Calculated properties

Formula & Symmetry & Case & Theory & Remark & Result \\
\hline
tungsten ditelluride & - & two-dimensional structure, +4% uniaxial strain in its plane, at right angles to a shortest lattice vector, other dimensions held & MS2 & - & work function 4.6 eV \\
Ca$_{2}$HfSnO$_{6}$ & No. 38 & - & MACE-MPA-0 (machine-learned potential) & - & volume 14 Å³ per atom \\
ordered Ge$_{0.25}$Si$_{0.75}$O$_{2}$ & No. 5 & -0.5% uniaxial strain along [010] & DFT (PBEsol) & - & lattice constant a 7.118 Å; lattice constant b 7.074 Å; lattice constant c 7.008 Å; density 2.681 g/cm³; mean distance to the nearest neighbour 1.633 Å; shortest distance from Ge to its first shell of neighbours 1.741 Å \\
ordered Hg$_{0.5}$Zn$_{0.5}$Se & No. 156 & - & DFT (r2SCAN) & - & lattice constant a 4.169 Å; lattice constant c 34.63 Å; density 6.751 g/cm³; mean distance to the nearest neighbour 2.530 Å; shortest distance from Se to its first shell of neighbours 2.441 Å; longest distance from Se to its first shell of neighbours 2.650 Å \\
AgGeN & P63mc & - & DFT (PBE) & - & formation energy 0.3 eV per atom \\
Mg4Se3Te & P3m1 & - & DFT (PBEsol) & - & mean electron effective mass 0.19 electron masses \\
AgCu2In & F-43m & - & DFT (PBE) & - & formation energy 0.1 eV per atom \\
RhAuPb$_{4}$ & No. 97 & +1.6% uniaxial strain along [110] & DFT (PBEsol) & - & mean transverse strain -0.569 % \\
Pb$_{2}$CdSeTe$_{2}$ & No. 156 & at 3 GPa & DFT (PBE) & - & shear modulus (Hill average) 22.09 GPa; Young's modulus (Hill average) 58.73 GPa; elastic constant C11 84.11 GPa; elastic constant C12 41.79 GPa; elastic constant C13 47.27 GPa; elastic constant C33 75.66 GPa \\
In3AlO6 & R3 & - & DFT (PBEsol) & - & mean electron effective mass 0.20 electron masses \\
HfCu5 & F-43m & at 10 GPa & rSCAN & - & density of states within about 0.2 eV of the Fermi level 0.511 states/eV per atom \\
In$_{2}$Ag$_{3}$Ge$_{2}$ & No. 12 & - & DFT (LDA) & doubtful: it relaxed to a cell whose proportions differ from the given one's by over 8% & volume 19 Å³ per atom \\